Computed values

[v2-sregTM] Hf3N (P6322, no. 182), neutral vacancy on the N sublattice (VN), 24-atom supercell: density of states within about 0.4 eV of the Fermi level = 0.605 states/eV per atom
[HSE06+D3(BJ)] Zr3SeTe5 (P3m1, no. 156), neutral vacancy on the Te sublattice (VTe) (site 5 of 5), 36-site supercell, all Δμ = 0 relative to the elemental phases (remark: doubtful: it includes the strain energy of another functional's geometry): defect formation energy = 3.8 eV
[DD-PBE0] Ga5In3N8 (Pm, no. 6), neutral vacancy on the Ga sublattice (VGa) (site 4 of 5), 32-atom supercell: calculated widest gap near the Fermi level = 0.903 eV, calculated gap between filled and empty levels = 0.903 eV, net spin moment of the cell = 3 μB, largest spin moment on one atom = 0.660 μB
[r2SCAN meta-GGA] CaO2, film, in (001) orientation,, approx. thickness 14 Å, Ba instead of the outermost Ca (remark: doubtful): calculated smallest direct gap = 1.426 eV